DFT-r2SCAN run on kesterite-type Cu₂ZnGeS₄, +3% isotropic strain within the (110) plane finished: volume per atom = 19.3 Å³ per atom
optB88-vdW run on TaSi (space group Pnma) finished: average DOS within approximately ±0.2 eV of the Fermi level = 0.533 states/eV per atom
DFT (LDA) run on ordered CaMgSe₁.₅S₀.₅ (space group Amm2) (remark: doubtful: the cell and its end members may not have kept one structure) finished: mixing energy relative to CaMgS₂ and CaMgSe₂ in the Cmcm structure = 7.178 meV per atom
PET-OMAD-S (machine-learned potential) run on B₃AlAsSb₃ (space group R3m) finished: formation energy = 0.35 eV atom⁻¹
DFT-PBEsol run on Cu₂HgSiS₄ (space group I4̄2m) finished: volume per atom = 18.8 Å³ per atom
DFT-PBEsol run on YCoSi (space group P4/nmm) finished: volume per atom = 16.8 Å³ per atom
DFT-PBEsol run on La₂BiSb (space group P4/mmm) (remark: without LO-TO splitting) finished: ω_max(Γ) = 129 cm-1
PET-MAD-S 1.6+D3(BJ) (machine-learned potential) run on CdZnGeSe₄ (space group I4̄), -1.2% axial strain in the [100] direction finished: volume per atom = 25.0 Å³ per atom
DFT-r2SCAN run on BeCd₃S₂Te₂ (space group R3m) finished: electron effective mass = 0.15 m_e
PET-MAD-S 1.6 (machine-learned potential) run on InGa₂B₂Sb₅ (space group R3m) (remark: without LO-TO splitting) finished: ω_max(Γ) = 544 cm-1
DFT-PBEsol run on Ta2Ni3Ir (space group R-3m), on the lattice of Ta2CoNi3 finished: calculated bandgap = 0.00 eV
DFT-PBEsol run on Ag2Zn2In2Se3S3 (space group P1) (remark: doubtful: the gap is so narrow that the bands may be inverted) finished: electron effective mass = 0.07 m_e